Calculated properties

Calculations on an O atom (neighbours Zn at 1.96 Å (which has 5 O), Zn at 2.01 Å (4 O), In at 2.11 Å (5 O), Ga at 2.18 Å (5 O); 3.49 Å from the defect) at an O vacancy holding one H (charge 0; as H on metal; the missing O was bonded to 2 In, 1 Ga and 1 Zn; nearest metals Ga at 2.1 Å, In at 2.2 Å, Zn at 2.3 Å, In at 2.3 Å and Zn at 3.3 Å) in a-InGaZnO₄ with LAK on r²SCAN geometries (remark: not checked against measurements; a learned potential made the glass; the structure isn't a minimum in HSE06; it may ionize in a larger cell; this form is never the stable one in HSE06) yield a Fermi contact coupling A_iso of ¹⁷O of -82.0 MHz, a ¹⁷O hyperfine tensor eigenvalue closest to zero of -70.0 MHz, a ¹⁷O hyperfine principal value (intermediate in magnitude) of -71.0 MHz and a largest-magnitude principal value of the ¹⁷O hyperfine tensor of -106 MHz.